| Crystal | Space group | Case | Method | Remark | Surface energy [J/m²] | measured |
|---|---|---|---|---|---|---|
| zinc(II) selenide (ZnSe) | R3m | (11-20) surface plane, thickness t = 8.0 Å | GGA-PBEsol | - | 0.37 | ZnSe (F-43m): surface energy = 0.6 J/m² ((110) face, fracture energy, fracture experiments) |
| AlBN2 | R3m | (11-20) surface, 4.3 Å film | r²SCAN | - | 1.82 | - |
| (11-20) Al3Cu2Ag3 surface | R3m | thickness t = 7.1 Å | BEEF-vdW | doubtful: it includes the strain energy of another functional's geometry | 0.99 | - |
| (111) vacancy-ordered double perovskite potassium hexachlorotitanate surface | - | thickness t = 5.6 Å | HISS | doubtful: it includes the strain energy of another functional's geometry | 0.06 | - |